PBE+D3(BJ) predicts that PbSiI6 in C2 has a mean distance between the I site and its first-shell neighbors of 2.699 angstrom.

PBE+D3(BJ) gives Ta2N2PI in Pc a mean distance between the I site and its first-shell neighbors of 2.815 angstrom.

DFT (PBE) predicts that CuAg2TeS3I in Cm has a mean distance between the I site and its first-shell neighbors of 2.736 angstrom.

PBE+D3(BJ) predicts that tin(IV) iodide in P2/c has a mean distance between the I site and its first-shell neighbors of 2.919 angstrom.

DFT (PBE) gives Tl2ZnI4 in P2_1 a mean distance between the I site and its first-shell neighbors of 2.648 angstrom.

PBE+D3(BJ) predicts that AsPN2I4 in Cm has a mean distance between the I site and its first-shell neighbors of 2.524 angstrom.